[r2SCAN+rVV10] Hg2SiTe4 (space group I-4): ρ_calc = 6.95 g/cm^3, energy relative to the most stable decomposition products = -20 meV per atom, cohesive energy = 2.48 eV atom⁻¹
[r2SCAN+rVV10] PbHgI4 (space group P1): atomic volume = 41.3 Å3/atom
[HSE06 with spin-orbit coupling] KPt2S3 (space group R-3m): difference between the direct and fundamental band gaps (HSE06+SOC) = 0.00 eV, E_g(HSE06) − E_g(HSE06+SOC) = 0.08 eV
[r2SCAN+rVV10] BiZrO3(IO3) (space group P21/c): computed direct gap E_g^dir = 3.17 eV, computed energy gap including spin-orbit interaction = 2.59 eV